Computed values

Q: What does GGA-PBEsol give for the (10-10) surface of hexagonal diamond Sn (P63/mmc) (11.9 Å film, hydrogen-capped)?
A: The calculated VBM–CBM gap is 0.26 eV.
Experimentally, bulk Sn (α) has a band gap of 0.0 eV (300 K, direct).